Simulation summary

Al2In4AsP5 in P3m1 by LDA (remark: doubtful: it includes the strain energy of another functional's geometry) => formation enthalpy -0.3 eV/atom